Formula  System  Method  Remark  Result
SiO2 (amorphous, surface OH: 4.1 nm⁻²)  band of the Si-O stretch of OH bonded to Si (mixed with the motion of the slab's own bonds; 3 modes per cell) at the reacting site before the step O-H* + SiMe3Cl → O-SiMe3* + HCl, 1.5 nm² cell  PBEsol  not checked against measurements; one small patch, and a learned potential made the glass  infrared intensity per cell for polarization perpendicular to the surface 170 km/mol
otherwise H-terminated Si(111)  band of the bend of SiH bonded to three Si (2 modes per cell) at the reacting site after the step SiH4(g) → SiH3* + H* (at two neighbouring top atoms (bare Si and bare Si)), 1.2 nm² cell  PBEsol  not checked against measurements; the product may have lower forms  infrared intensity per cell for polarization perpendicular to the surface 0.1 km/mol
amorphous Si3N4 with 4.3 F and 4.3 NH per nm²  band of the N-H stretch of weakly hydrogen-bonded NH bonded to two Si (one mode per cell), 1.2 nm² cell  r²SCAN+rVV10  not checked against measurements; one small patch, and a learned potential made the glass  infrared intensity per cell for polarization perpendicular to the surface 16 km/mol
hydroxylated (-111) surface of monoclinic HfO2 with 2.3 terminal OH/nm² and 2.3 bridging OH/nm²  band of the bend of OH bonded to two Hf (the higher in wavenumber of 2 such; 2 modes per cell) at the reacting site before the step O-H* + MoO2Cl2 → O-MoO2Cl* + HCl, 1.3 nm² cell  rev-vdW-DF2  not checked against measurements  infrared intensity per cell for polarization perpendicular to the surface 1.4 km/mol
hydroxylated (0001) surface of α-Al2O3 at a bridging OH coverage of 15.3 nm⁻²  band of the O-H stretch of OH bonded to two Al (the higher in wavenumber of 2 such; 3 modes per cell) at the reacting site before the step O-H* + HfI4 → O-HfI3* + HI, 1.4 nm² cell  PBEsol  not checked against measurements; rough, from few k-points  per-cell infrared absorption intensity summed over x and y in the surface plane 13 km/mol